Simulation summary

vdW-DF-cx, for its lowest face predicts that tetragonal BiSb (bismuth antimonide) (space group I4mm) has an E_surf of 0.34 J/m^2 and an electron work function of 4.33 eV.
r2SCAN+rVV10, for its lowest face gives C54 niobium disilicide (space group Fddd) an E_surf of 2.07 J/m^2 and an electron work function of 5.03 eV. In the lab, NbSi2 (P6222) shows a work function of 4.34 eV.